Task: estimate the GGA-PBE result for Co2Ta3Nb3S12 (space group P321, No. 150) (remark: doubtful: it includes the strain energy of another functional's geometry).
Answer: energy of mixing from CoTa3S6 and CoNb3S6 in the P6322 structure -0.493 meV/atom